Computed values

amorphous As2Se3, reaction As-As + H2 → As-H + H-As of one molecule with one As-As bond, at one 2.54 Å bond picked for a low transition state, with the attacked As bonded to 2 Se and 1 As, and the leaving As to 2 Se and 1 As at angles of 84° and 99° to the bond, in the product by r²SCAN+rVV10 (remark: a learned potential made the glass) -> As···As separation between the attacked centre and the departing atom 4.00 angstrom, internuclear distance r between the target arsenic and the molecule's hydrogen atom that attacks it 1.54 angstrom, distance between the attacking H of the molecule and the transferred H 2.06 angstrom, As···H distance (leaving atom to transferred atom) 1.55 angstrom